Tl2NpPu2S6 (C2/m) was studied in r²SCAN+rVV10, where its 300 K effective density of valence-band states NV equals 1.5e+21 cm⁻³, its valence-band separation Ev1 − Ev2 within the VBM spin channel equals 0.01 eV and its E_VBM − E_VBM(opposite spin) equals 0.94 eV.
Within r²SCAN+U, calcium chromate(V) (C2, #5) is found to have an avg. spin mag. moment per Cr (own + induced) of 1 μ_B.